formula; method; remark; Δ‡H at 298 K (one step) [kJ/mol]
gas-phase reaction Zr(iBu)(NMe2)3 → ZrH(NMe2)3 + Me2C=CH2; r2SCAN-D4//PBE0-D3(BJ); not checked against measurements; 112.4